Sc3HfZr2FeTe2 [Pm, no. 6]; DFT (r2SCAN) (remark: doubtful: it includes the strain energy of another functional's geometry); Sc3Zr3FeTe2–Sc3Hf3FeTe2 mixing energy (Amm2 endmembers as reference): -13.34 meV atom⁻¹